DFT results

We ran r2SCAN on Mg2Nb5O9 (P4/mmm, #123) and found that its average volume per atom is 12.5 Å3/atom.
When Fe8Ni (I4/mmm, #139) is calculated with PBEsol, the theoretical density is 8.45 g cm⁻³, the E_hull (compound itself excluded from the hull) is 71 meV/atom and the Fermi-level density of states is 1.08 per eV per atom.
We ran r2SCAN+D4 on VS2I2 (P-1, #2) and found that its sliding energy barrier is 0.84 meV Å⁻².
We ran r2SCAN on Nb3GaC2 (P6_3/mmc, #194) and found that its theoretical density is 7.73 g cm⁻³, its E_hull (compound itself excluded from the hull) is -11 meV/atom, its cohesive energy per atom is 6.87 eV/atom and its Fermi-level density of states is 0.26 per eV per atom.
When the (114) Pd12AgBi3 surface (P4/mmm, #123) is calculated with r2SCAN, the specific surface energy is 1.08 J m⁻².
We ran r2SCANh on Y27BN26 (Fm-3m, #225) and found that its average volume per atom is 14.8 Å3/atom.
We ran r2SCAN on CuAlSi2O6 (C2/c, #15) and found that its formation energy from the elements is -2.62 eV/atom.
When the (210) Y3AgN surface (Pm-3m, #221) is calculated with r2SCAN, the specific surface energy is 1.24 J m⁻².
When a neutral vacant oxygen site (VO) in CaMg3O4 (Cmmm, #65) is calculated with r2SCAN, the change in total cell magnetization due to one vacancy is 0.00 μB.
When TiGeO4 (P-42_1m, #113) is calculated with an optimally tuned hybrid (PBE-based), the tuned SR EXX fraction is 23.9 % and the mean-square spread of the Wannier orbital chosen for optimal tuning is 0.93 Å².
We ran r2SCAN+rVV10 on RhGeTe4 (C2/m, #12) and found that its formation energy from the elements is -0.24 eV/atom.
When InGaTe3 (Cc, #9) is calculated with HSE06+D3, the net magnetization is 0.00 μB per atom.
When tetragonal zircon BiVO4 (I41/amd) is calculated with HSE06, the calculated minimum direct band gap is 3.74 eV and the calculated electronic band gap Eg with SOC included is 3.47 eV.
When the (110) RhAu7 surface (Fm-3m, #225) is calculated with r2SCAN+rVV10, the specific surface energy is 1.57 J m⁻².
We ran HSE06 on CaGeI4 (C2/m, #12) and found that its calculated band gap is 3.03 eV.
When P in dilute solid solution in Zr2V2C3 (C2/m, #12) is calculated with r2SCAN, the ΔH_sol(P on C site) is -0.41 eV, the E_sol(P_C) at the solubility limit is 2.21 eV and the P_C defect relaxation volume ΔV_rel is 9.1 Å3.
When Ca2HfO4 (Pbam, #55) is calculated with r2SCAN+rVV10, with faces that a learned potential relaxed and DFT didn't, the formation energy of a 5 nm nanoparticle from MLIP-relaxed slabs (no DFT relaxation) is -3.441 eV/atom.
When SrPbGeO4 (P2_12_12_1, #19) is calculated with r2SCAN+rVV10, the theoretical density is 6.65 g cm⁻³, the E_hull (compound itself excluded from the hull) is -27 meV/atom and the cohesive energy per atom is 5.12 eV/atom.
We ran r2SCAN on a neutral O vacancy in monticellite (CaMgSiO4) (Pnma) and found that its change in total cell magnetization due to one vacancy is 0.00 μB.
When CaCd4O5 (P-6m2, #187) is calculated with r2SCAN, the CB to CB+1 separation ΔE at the CBM k-point is 1.03 eV, the minimum energy spacing between the highest and second-highest valence bands near the band edge is 0.07 eV, the smallest principal effective mass of holes is 0.62 m_e, the hole effective mass in the heaviest direction is 3.16 m_e, the energy separation between the VBM and the opposite-spin valence band edge is 0.00 eV and the VB1–VB2 splitting at the VBM is 0.18 eV.
When Na3TcN3 (P2_1/c, #14) is calculated with r2SCAN, the net magnetization is 0.00 μB per atom.
We ran optB86b-vdW on the (001) surface of TaNbS4 (Pm) and found that its specific surface energy is 0.22 J m⁻².
We ran G0W0 from r2SCAN (with r2SCAN's spin-orbit coupling added) on AgZnGaS3 (Cm, #8) and found that its calculated direct QP gap (G₀W₀+SOC) is 2.14 eV and its calculated offset of the smallest direct gap above the band gap in G0W0 with SOC is 0.04 eV.
We ran r2SCAN on Cu2CdGeTe2Se2 (C2) and found that its formation energy from the elements is -0.31 eV/atom.
We ran r2SCAN on BaTiTeO6 (P312, #149) and found that its average volume per atom is 15.1 Å3/atom.
We ran r2SCAN on a neutral vacant nitrogen site (VN) in ErNbN2 (Pnma, #62) (remark: 4f moments left out) and found that its change in total cell magnetization due to one vacancy is 0.00 μB.
When Sn(SCN)F (Pnma) is calculated with evGW0, the calculated band gap is 4.86 eV.
We ran r2SCAN on Pd15SnB8 (Cm, #8) and found that its rigidity modulus is 39 GPa and its E-modulus is 108 GPa.
When the phosphorus interstitial (P_i) in wurtzite ZnTe is calculated with the study of a defect in DD-RSH-CAM (with r2SCAN+rVV10's lattice and size correction), the donor ionisation energy EC − ED calculated with DD-RSH-CAM is 1.70 eV, the defect acceptor level above the VBM (DD-RSH-CAM) is 1.13 eV and the DD-RSH-CAM energy separation between the deepest defect level and the nearer of the VBM and CBM is 1.13 eV.
When ZrNi4In (F-43m) is calculated with r2SCAN, the signed spin polarisation of the current (majority +, minority −) is 13 %, the lowest plasma frequency ωp along any direction is 3.13 eV, the maximum directional plasma frequency ωp,max is 3.13 eV, the ρ × λ is 13.9 10⁻¹⁶ Ω m², the resistivity times electron mean free path along the axis where the product is smallest is 13.9 10⁻¹⁶ Ω m² and the ρλ figure of merit along the least favorable axis is 13.9 10⁻¹⁶ Ω m².
When Y11AuF36 (P1, #1) is calculated with r2SCAN, the theoretical density is 5.52 g cm⁻³, the E_hull (compound itself excluded from the hull) is 62 meV/atom and the cohesive energy per atom is 5.82 eV/atom.
When Cu2CdGeSeS3 (Cm, #8) (temperature: 300, carriers: electrons, doping: 19) is calculated with r2SCAN's bands with HSE06's correction to the gap (with spin-orbit coupling), the calculated electronic band gap Eg with SOC included is 1.40 eV.